Within HSE12, the (11-20) surface of BeCdZnTe3 in P3m1 (4.3 Å film) is found to have a theoretical smallest direct gap of 3.519 eV. S4 Ti1 Zr1 in No. 10 was studied in LDA, where its theoretical smallest direct gap equals 0.383 eV.